Simulation summary

In, thin film exposing the (001) face, ca. 7 Å thick, outermost indium exchanged for aluminum; GGA-PBE (remark: doubtful); D(E) averaged from about 0.2 eV below to about 0.2 eV above EF: 0.684 states/eV per atom
CLi2O3 in C2/m, monoclinic; RPBE+D3 (remark: doubtful: it includes the strain energy of another functional's geometry); formation enthalpy: -1.80 eV per atom; vs experimental value: CLi2O3 (C2/c): formation enthalpy = -289.7 kcal/mol (298 K)
CNTi3W in C2, monoclinic; PBE+rVV10L; D(E) averaged from about 0.4 eV below to about 0.4 eV above EF: 0.513 states/eV per atom
BiSb3SeTe5 in Cm, monoclinic, neutral Se_Te center (site 4 of 5), 30-atom simulation cell; PBE+D4; theoretical width of the largest electronic gap close to EF: 0.312 eV; theoretical E_gap (HOMO-LUMO): 0.312 eV